[SCAN0] Bi2Ba5OTe in No. 123: calculated smallest direct gap = 1.748 eV
[HSE06] Y2Ga intermetallic in No. 140: density of states within about 0.2 eV of the Fermi level = 1.124 states/eV per atom
[MACE-MPA-0 (machine-learned potential)] RhNiAl2 intermetallic in No. 8: energy of formation = -0.75 eV/atom
[HSE06] hafnium zirconium rhodium arsenide (HfZrRh2As2) in No. 115 (remark: without LO-TO splitting): top optical phonon = 240 cm-1